| formula | symmetry | method | ΔEf [eV atom⁻¹] | experiment |
|---|---|---|---|---|
| MgSeO₄ | Cmcm, no. 63 | DFT (r2SCAN) | -1.57 | MgSeO4 (phase not stated): formation enthalpy = -968.51 kJ/mol (298 K) |